DFT results

Ta2N (ditantalum nitride) (P-3m1), random distribution of W on the Ta sublattice, 18% of Ta sites, equivalent to 12.1 per 100 total lattice sites, no thermal vibrations, isotropic average by PBEsol + Kubo-Greenwood -> ρ_0 25.9 μΩ-cm, residual resistivity per unit defect concentration 2.1 μΩ cm per % of sites
O vacancy near the a-Al2O3/ZnO(11-20) interface, 3.9 Å deep in ZnO, measured from interface 2, 4-fold coordinated by Zn by HSE06 (remark: one site in one model) -> total spin moment in charge state 0 0.00 μ_B, R_min(Zn-Zn) across the vacancy (charge 0) 2.83 Å